DFT results

Task: estimate the MACE-MPA-0 (machine-learned potential) result for rhombohedral Hf2CO in R-3m.
Answer: GH 110.2 GPa, Hill-averaged Young's modulus 281.9 GPa, C11 381.4 GPa, C12 145.1 GPa, C13 119.9 GPa and C33 385.6 GPa